Task: estimate the Boltzmann equation in PET-MAD, on a structure that the potential relaxed and DFT didn't result for PtGa$_2$GeS$_4$ (P1, #1) (temperature: 300).
Answer: wave-like tunneling fraction of κ$_L$ at room temperature from the Boltzmann transport equation with a machine learning potential 0.00 %, relative weight of the four-phonon channel in the scattering of phonons that carry heat, from MLIP-based Boltzmann transport at room temperature 4.0 %, thermal-conductivity-weighted median phonon mean free path at room temperature from the BTE with a machine-learning interatomic potential 122.6 nm, phonon thermal conductivity along a at room temperature from the BTE with MLIP force constants 11.60 W/(m K), lattice contribution to the thermal conductivity along b at room temperature (Boltzmann transport, ML interatomic potential) 11.99 W/(m K) and κ$_L$,c(300 K) from MLIP + phonon BTE 9.78 W/(m K)

In experiments on Fe3Al (Fm-3m), the saturation moment per atom is 1.3 μB.
Q: What does r²SCAN give for D03-ordered triiron aluminide?
A: The magnetization M is 1.86 μB/atom.

Q: What does r2SCAN, from the Fermi surface give for La$_2$YCu$_2$O$_4$Se$_2$ (I4/mmm, #139)?
A: The average plasma frequency ω$_p$ is 1.76 eV.

Q: What does GGA-PBEsol give for K$_2$PdS$_2$ (Immm, #71)?
A: The density is 3.51 g/cm3 and the ΔE vs. competing phases is -62 meV atom⁻¹.

Q: What does r2SCAN+rVV10 give for BaCuSbF (P4/nmm)?
A: The cell volume per atom is 22.4 Å3/atom.

Task: estimate the HSE result for ZnSi$_7$P$_2$ (P$\bar{4}$m2, #115).
Answer: cell volume per atom 19.7 Å3/atom

Q: What does Eliashberg theory (on r2SCAN's linear response, with PBEsol's spin-orbit correction) give for NbWTc$_2$ (Fm$\bar{3}$m, #225) (spin-orbit: if heavy)?
A: The clean-limit coherence length (r2SCAN, with any SOC correction) is 56 nm, the r2SCAN pairing gap variation over the Fermi surface, with spin-orbit correction if any is 52 % and the λ × mean-squared phonon energy from r2SCAN (SOC correction included, if any) is 325 meV².

Task: estimate the r²SCAN result for the (3 1 0) surface of Tl$_2$ZnSiTe$_4$ (I$\bar{4}$2m, #121).
Answer: surface energy per unit area 0.24 J/m2

Task: estimate the r²SCAN result for CdZn4O5 (I-4).
Answer: ΔE$_f$ -1.53 eV per atom

Q: What does r²SCAN give for Ag2InAlSe4 (I-4)?
A: The cell volume per atom is 26.3 Å3/atom.

Q: What does r²SCAN give for YbIr$_4$Ge$_2$P$_{10}$ (C2/m, #12)?
A: The cell volume per atom is 16.0 Å3/atom.

Q: What does r2SCAN+rVV10 give for PbSn2Po2Te (I4/mmm)?
A: The cell volume per atom is 33.9 Å3/atom.